Simulation summary

formula  system  functional  remark  0/-2 CTL referenced to the VBM of amorphous InGa3Zn2O8 [eV]  energy from the 0/-2 transition level up to the amorphous InGa3Zn2O8 CBM [eV]  0/-2 CTL referenced to the VBM of amorphous HfO2 [eV]  energy from the 0/-2 transition level up to the amorphous HfO2 CBM [eV]
interstitial O atom in the vicinity of the a-HfO2/a-InGa3Zn2O8 interface  1.0 Å into the amorphous InGa3Zn2O8 from interface 2, bonded to 1 Hf + 1 In + 2 O at charge +2, bonded to 2 Hf + 1 In at charge -2  HSE  one site in one model; the glass itself may hold the carrier; the defect moves or rebonds away from this site; not converged with the cell's size; this method missed its lab check  2.16  0.70  2.07  3.48